Computed values

[rev-vdW-DF2] elementary step Ta(NH)I3* → Ta(NH)I2* + I* on the N-terminated (10-11) surface of ε-phase TaN (remark: an earlier saddle may be higher; a reactant or product has no intact minimum): Ta–I distance in the transition state, breaking bond = 3.79 angstrom, modulus of the imaginary harmonic frequency of the transition structure on a rigid slab = 4 cm^-1, total net Bader charge of the adsorbed species in the TS geometry = -0.64 e